DFT results

According to optB88-vdW, the point defect Pb<sub>Ga</sub> (next to 3 P and 1 Sb) in ordered In<sub>0.5</sub>Ga<sub>0.5</sub>P<sub>0.25</sub>Sb<sub>0.75</sub> (R3m) (x_Pb = 12.5%) has a DOS near E<sub>F</sub> (about ±0.4 eV) of 0.157 states/eV per atom.